Calculated properties

Ba1 Br2 (R3m) was studied in DFT (r2SCAN), where its magnetization M equals 0.00 μB/atom.